First-principles data

α-cristobalite SiO2(101) with 4.9 single silanols per nm², band of the Si-O stretch of O bonded to Hf and Si (mixed with the Hf-O stretch of O bonded to Hf and Si; one mode per cell) at the reacting site after the step O-HfCl3* + tBuOH → O-HfCl2(OtBu)* + HCl (earlier: HfCl4 binds at O-H and loses Cl as HCl), 1.6 nm² cell by DFT (PBEsol) (remark: not checked against measurements; the product may have lower forms; rough, from few k-points) → infrared intensity (per cell, summed over both in-plane directions) 280 km/mol